DFT results

Calculations on FeRh(102) surface in P4/nmm with r2SCAN yield a vacuum work function of 4.76 eV.
With r2SCAN+rVV10, we obtain for B₁₃C₄N₁₃ in Cc a formation enthalpy of -1.19 eV atom⁻¹.
Calculations on Hf₂Pt₂SnGe in I-42d with r2SCAN+rVV10 yield a cell volume per atom of 20.1 Å^3/atom.
With HSE06+D3, we obtain for KInS2 in I4/mcm a computed minimum vertical gap between the valence and conduction bands of 3.41 eV, a computed electronic band gap E_g with SOC included of 3.38 eV, a density ρ of 3.80 g/cm3 and an energy above the convex hull of competing phases of -57 meV/atom.
Calculations on NaLiZnGeO₄ in I-4 with r2SCAN+rVV10 yield a formation enthalpy of -1.94 eV atom⁻¹.
With r2SCAN, we obtain for SrGeF₆ in R-3 a magnetization M of 0.00 Bohr magnetons per atom.
Calculations on AgCuCdGeSe4 in I-4 with HSE06 yield a computed minimum vertical gap between the valence and conduction bands of 0.82 eV and a computed electronic band gap E_g with SOC included of 0.73 eV.
With r2SCAN, we obtain for K₂VMo₇S₁₆ in P1 a density ρ of 3.63 g/cm3, an energy above the convex hull of competing phases of 73 meV/atom and a crystal binding energy relative to isolated atoms of 4.57 eV atom⁻¹.
With r2SCAN, we obtain for Al₂GeO₄ in Ama2 a bulk elastic modulus of 61 GPa.
With r2SCAN, we obtain for CdGe(SO₄)₂(001) surface in C2/m (remark: may be polar) a surface formation energy of 1.25 J/m^2.
With r2SCAN+rVV10, we obtain for TlAs in F-43m a density ρ of 7.68 g/cm3, a crystal binding energy relative to isolated atoms of 2.62 eV atom⁻¹ and a D(E_F) of 0.016 per eV per atom.
Calculations on Li2Cu2HgZnSnSiS8 in P2 with r2SCAN yield a formation enthalpy of -0.77 eV atom⁻¹.
Calculations on the (001) surface of TaWCoTl in I4/mmm with r2SCAN yield a vacuum work function of 4.35 eV.
With r2SCAN, we obtain for Sc2W5B7 in Cmcm a cell volume per atom of 10.8 Å^3/atom.
With r2SCAN+U, we obtain for CrTi17O36 in Cm (remark: the magnetic order is undecided) a maximum on-site magnetic moment of 1.64 μ_B, a saturation magnetisation μ_0M_s of 0.04 T and a magnetic energy difference ΔE = E_other − E_FM (lowest-energy other order) of 0.0 meV per magnetic atom.
Calculations on Ti4Pd20AgAu11In4 in P2 with r2SCAN yield a magnetization M of 0.00 Bohr magnetons per atom.
With r2SCAN, we obtain for Ba3Ga3PaGe2O14 in P321 a magnetization M of 0.00 Bohr magnetons per atom.
Calculations on InHF₂ in Pnma with G₀W₀@r2SCAN (with r2SCAN's spin-orbit coupling added) yield a computed min. direct gap (G0W0, incl. SOC) of 4.70 eV and a computed direct QP gap minus fundamental QP gap (G_0W_0, SOC included) of 0.00 eV.
With r2SCAN, we obtain for L10 FeNi a maximum on-site magnetic moment of 2.95 μ_B, a saturation magnetisation μ_0M_s of 1.84 T, an unsigned degree of spin polarisation at E_F of 55 % and a magnetic energy difference ΔE = E_other − E_FM (lowest-energy other order) of 136 meV per magnetic atom. Measurements on Fe0.5Ni0.5 (alloy, Fm-3m) find an ordered moment of 2.54 μB (single crystal, for Fe, 300 K, disordered, neutron scattering). Measurements on FeNi (Fm-3m) find a saturation magnetisation of 1.6 T (300 K, saturation flux density, quasi-static).
Calculations on Ca₆La₅InGa₁₈O₆S₃₆ in P1 with HSEsol yield a magnetization M of 0.00 Bohr magnetons per atom.
With r2SCAN, we obtain for ScTi₃C₄ in R-3m a formation enthalpy of -0.81 eV atom⁻¹.
With r2SCAN, against HSE06's band edges, we obtain for interstitial Cl in GaAl5O9 in C2/m a donor CTL below the CB minimum of 3.16 eV, a deepest defect level measured from the nearest band edge of 2.82 eV and an acceptor ionization energy ΔE_A from the valence band edge of 2.82 eV.
Calculations on the (001) surface of Ca15Sc(BO3)(SeO3)15 in P1 with r2SCAN yield a surface formation energy of 0.55 J/m^2.
With r2SCAN, we obtain for KZr₂N₃ in P-3m1 a cell volume per atom of 14.2 Å^3/atom.